## a 5-layer stack of WSe2 in AbA BcB CbC BaB AbA stacking, sites lettered from the bottom, anions in capitals
LDA results
remark: not checked against measurements; the LDA lacks long-range dispersion
interlayer binding energy (per interface): 12.94 meV/Å²

## 5-layer stack of BN in Ab Bc Ca Bc Ca stacking, site order: bottom to top, uppercase = anion
r2SCAN+rVV10 results
remark: not checked against measurements
interlayer binding energy (per interface): 21.53 meV/Å²

## 3L WS2 (AbA/BcB/CbC), site order: bottom to top, uppercase = anion
r2SCAN+rVV10 results
remark: not checked against measurements
interlayer binding energy (per interface): 22.23 meV/Å²
electrostatic potential step (vacuum above minus below): -54.2 mV
out-of-plane 2D polarization (positive upward): -0.480 pC/m

## 5-layer-thick MoS2 film stacked AbA-BaB-AcA-BaB-AbA, site order: bottom to top, uppercase = anion
LDA results
remark: not checked against measurements; the LDA lacks long-range dispersion
interlayer binding energy (per interface): 12.73 meV/Å²